Calculated properties

second intermediate in the aqueous oxidation of the Si-As bond of SiH2(OH)-AsH2 (a cluster model of arsenic-doped silicon) by peracetic acid, 3 further explicit waters, etchant at 1 mol/L, multistep oxidation; at this point: adduct after the oxidant has split | B3LYP-D4/C-PCM | Si–As_LG distance (LG: leaving group): 2.465 Å
IrH(PF3)2* → IrH(PF3)* + PF3* on Ir(111) | r²SCAN+rVV10//rev-vdW-DF2 (remark: the same calculation in rev-vdW-DF2 missed its lab check; the saddle has no imaginary mode on a rigid slab) | forward activation barrier from the adsorbed reactant: 0.34 eV